First-principles data

Formula & System & Functional & Smallest distance between an tantalum atom and any molybdenum atom [Å] & q_Bader(Ta solute) [e] & GB expansion along the plane normal, referenced to the clean GB [Å] \\
\hline
tantalum in the core of the Σ = 19 (116)[1-10] symmetric tilt CSL boundary in bcc molybdenum & substituting for Mo, 3.27 solute atoms per nm² & r²SCAN & 2.63 & 0.77 & -0.02 \\